DFT results

ScAl₃C₃ [P6₃/mmc, hexagonal] (under biaxial strain of +2.25% in the (0001) plane, other dimensions fixed) was studied in r2SCAN, where its lowest zone-centre optic mode frequency (negative when imaginary) equals -57.25 cm⁻¹.

Sc₂InGaO₆ [P6̄m2, hexagonal] was studied in PBEsol, where its hole effective mass m_h* harmonically averaged over directions equals 1.176 m₀, its VRH shear modulus G equals 64.85 GPa, its aggregate Young's modulus Y (VRH) equals 173.5 GPa, its elastic stiffness constant C11 equals 271.7 GPa and its elastic stiffness constant C12 equals 168.2 GPa.

Ca₂MnCoO₆ [P4/mmm, tetragonal] was studied in PET-OMat-S (machine-learned potential), where its lowest zone-centre optic mode frequency (negative when imaginary) equals 17.24 cm⁻¹.

Within RPBE, L10 NiPt (spins antiparallel between neighbouring (100) planes) (remark: doubtful: the cell isn't fully relaxed) is found to have a volume of 13.6 Å3/atom.

Within RPBE, In₂Al₃P₂As₃ [R3m, rhombohedral] is found to have a volume of 25.5 Å3/atom.

Within r2SCAN, Mn2PCl [Cm] is found to have a maximum local spin moment of 3.953 μB.

L12 VPt₃ was studied in AM05, where its average DOS within approximately ±0.2 eV of the Fermi level equals 1.066 states/eV per atom, its mean magnitude of the group velocity on the Fermi surface equals 2.692 10⁵ m/s, its near-E_F spin polarization equals 74.09 % and its maximum local spin moment equals 1.314 μB. In experiments on VPt3 (phase not stated), the ordered moment is 1 μB (for V, 1.7 K, atomically ordered).

Within r2SCAN, PbZnSnSe4 [I-4] (+1% uniaxial strain along [001]) is found to have a strain energy E_s of 0.249 meV atom⁻¹ and an axial stress under uniaxial loading (tensile positive) of 0.255 GPa.